DFT results

* CsTl2NbTe4 (I-42m, #121): DFT-r2SCAN directionally averaged hole effective mass (harmonic mean) 0.538 m0
* RbNa2CuS2 (I4/mmm, #139): DFT-r2SCAN (remark: doubtful) directionally averaged hole effective mass (harmonic mean) 1.649 m0
* MgHg2Zn5Te8 (P3m1): TASK directionally averaged hole effective mass (harmonic mean) 0.287 m0
* La2ScAlO6 (P-6m2): DFT-PBEsol directionally averaged hole effective mass (harmonic mean) 1.470 m0